r²SCAN gives Ca2IrPd3Sn4 (space group P-4m2) a density of states at the Fermi energy including spin-orbit interaction of 0.42 per eV per atom.

r²SCAN gives CuCaAs2 (space group Pnma) an average Bader volume of Ca of 13.7 Å³, an average Bader volume of Cu of 13.3 Å³ and an average Bader volume of As of 26.3 Å³.

r²SCAN+rVV10 gives C13H9MnNO5 (space group Imma) a formation energy relative to the convex hull of 252 meV/atom, an atomisation energy per atom of 5.32 eV/atom and a density of 1.61 g/cm³.

r²SCAN shifted to the HSE06 gap gives ScAgSrSe3 (space group Pnma) a refractive index extrapolated to infinite wavelength of 2.67, a high-frequency relative permittivity of 7.11, a refractive index at 589 nm of 2.98, a birefringence in the long-wavelength limit of 0.068, a birefringence at 589 nm of 0.152 and a photon energy hν at the 1 per micron onset of direct absorption of 2.20 eV.

r²SCAN+U predicts that Cu3In2P4O16 (space group P21/c) has a shortest P–O distance of 1.51 angstrom, a shortest Cu–O distance of 1.88 angstrom and a shortest In–O distance of 2.08 angstrom.

r²SCAN gives PdNi7 (space group P-6m2) a shear modulus μ of 80.4 GPa, a Young modulus of 213 GPa, a Poisson's ratio (μ) of 0.33, a density of 9.59 g/cm³, a bulk modulus −V(∂P/∂V) of 205 GPa and a universal elastic anisotropy index of 0.85.

r²SCAN predicts that BaAl(BO3)F2 (BABF) (space group P63/m) has a valence-band hole effective mass within the ab plane of 3.9 m0 and a c-axis hole mass mh,c of 25 m0.

r²SCAN gives Ga4Cu3PtLa2 (space group P-4m2) a plasma energy of 4.37 eV, a root-mean-square Fermi velocity of 4.68 ×10⁵ m/s, an interconnect figure of merit ρλ of 12.7 ×10⁻¹⁶ Ω m², a minimum plasma frequency of 3.19 eV, a largest principal value of ωp of 4.85 eV and a ρ × λ (best axis) of 10.3 ×10⁻¹⁶ Ω m².

r²SCAN gives AlSc3C3 (space group Pmma) an average Bader volume of Sc of 11.0 Å³, an average Bader volume of Al of 23.7 Å³ and an average Bader volume of C of 15.3 Å³.

r²SCAN predicts that La2ScZn (space group Imm2) has a shear modulus μ of 24.6 GPa, a Young modulus of 61.2 GPa, a Poisson's ratio (μ) of 0.24, a density of 5.69 g/cm³, a bulk modulus −V(∂P/∂V) of 39.3 GPa and a universal elastic anisotropy index of 0.35.

r²SCAN+rVV10 predicts that the 121Sb Mössbauer spectrum of ZnSb (zinc monoantimonide) (space group P-1) has an antimony isomer shift referenced to InSb of -0.07 mm/s, an e²qQ for Sb of -13.15 mm/s, a principal component of the electric field gradient at the antimony site of 30.0 ×10²¹ V/m² and an EFG asymmetry parameter η at the Sb site of 0.32.

r²SCAN gives Hg2Ag2CsF7 (space group I4/mmm) a DOS at EF of 0.026 per eV per atom.

r²SCAN predicts that NiRh4Ir7 (space group P-1) has a Ni 3d orbital occupancy per atom of 8.7, a Ni 3d-band center vs. EF (occupied states) of -2.28 eV, a Rh 4d orbital occupancy per atom of 8.2, a Rh 4d-band center vs. EF (occupied states) of -3.28 eV, an Ir 5d orbital occupancy per atom of 7.8 and an Ir 5d-band center vs. EF (occupied states) of -3.86 eV.

r²SCAN gives FeNb4Ta5 (space group P4/mmm) a magnetic moment per atom of 0.0 μB/atom.

r²SCAN gives Pu4NpO10 (space group I4/m) a calculated fundamental gap including spin–orbit effects of 0.50 eV.

r²SCAN+SOC predicts that C9H16BNS (space group Cc) has a VB spin splitting of 0.00 meV and a CB spin splitting of 0.00 meV.

HSE06 predicts that IrTiSrO6 (space group P312) has a calculated min. direct gap of 2.13 eV.

r²SCAN gives V4Cu9O18Cl2 (space group P-1) a shear modulus μ of 30.4 GPa, a Young modulus of 78.0 GPa, a Poisson's ratio (μ) of 0.28, a density of 4.27 g/cm³, a bulk modulus −V(∂P/∂V) of 50.9 GPa and a universal elastic anisotropy index of 2.6.

r²SCAN+U gives Cu6CrO8 (space group Pm-3) a bandgap pressure coefficient αP of 2.8 meV/GPa, a calculated V(dE_g/dV) of -0.46 eV, a calculated volume deformation potential of the minimum direct band gap of -0.62 eV, a logarithmic volume derivative of the magnetic moment of 0.31 and a bulk modulus −V(∂P/∂V) of 164 GPa.

r²SCAN predicts that CuNi6Co (space group P4/mmm) has a magnetic moment per atom of 0.7 μB/atom.

r²SCAN gives Ca2TeF2 (space group I4/mmm) a bandgap pressure coefficient αP of 14.5 meV/GPa, a calculated V(dE_g/dV) of -0.86 eV, a calculated volume deformation potential of the minimum direct band gap of -0.86 eV and a bulk modulus −V(∂P/∂V) of 59.2 GPa.

r²SCAN gives In8NiSc2 (space group P4/mmm) a shear modulus μ of 27.2 GPa, a Young modulus of 72.5 GPa, a Poisson's ratio (μ) of 0.33, a density of 7.43 g/cm³, a bulk modulus −V(∂P/∂V) of 71.6 GPa and a universal elastic anisotropy index of 0.35.

r²SCAN+rVV10 gives Pb2AtBr3 (space group P3m1) a formation energy relative to the convex hull of 34 meV/atom, a density of 6.40 g/cm³ and an E_form (SOC) of -0.790 eV/atom.

r²SCAN gives MnY2Na3S6 (space group C2/m) an Y 4d orbital occupancy per atom of 1.8, a Mn 3d orbital occupancy per atom of 5.2, a centroid of the occupied Mn 3d PDOS (E_VBM = 0) of -3.36 eV, a S 3p orbital occupancy per atom of 4.9 and a centroid of the occupied S 3p PDOS (E_VBM = 0) of -2.42 eV.

r²SCAN+SOC gives C6H15N3O10P2 (space group P21) a VB spin splitting of 0.00 meV and a CB spin splitting of 0.00 meV.

r²SCAN gives Ga4CuIr3Y2 (space group P-4m2) an unscreened free-electron (Drude) plasma energy of 4.29 eV, a lowest bare plasma energy over all polarisations of 2.78 eV, a lowest bulk plasmon energy of 15.84 eV, a −ε1/ε2 at 633 nm of 0.41, an absorptance averaged over the solar spectrum in the opaque limit of 38 % and a visible light transmission (VLT) through a 10 nm film of 31 %.

r²SCAN+rVV10 shifted to the HSE06 gap gives Y2TlCsSe4 (space group P-6m2) a calculated absorption onset energy minus bandgap of 0.84 eV, a photon energy hν at the 10 per micron onset of direct absorption of 3.52 eV, a direct absorption coefficient at 589 nm of 0.00 per μm and an ideal PCE at 0.5 μm absorber thickness (direct transitions only) of 2.6 %.

r²SCAN gives AuCu3Y2 (space group Fmmm) an imaginary part of the dielectric constant due to interband transitions at 3 eV of 9.0 and an imaginary part of the dielectric constant due to interband transitions at 5 eV of 4.0.

HSE06 predicts that MoV3K2F12 (space group R-3m) has a calculated bandgap of 0.0 eV.

r²SCAN predicts that GdMnON (space group P4/nmm) has a volume of 15 Å^3/atom.

r²SCAN gives NiScAs (space group F-43m) an E(VB) − E(VB−1) of 0.00 eV.

HSE06 gives Mg2BaRb3Cl9 (space group P-3m1) a calculated bandgap of 6.0 eV.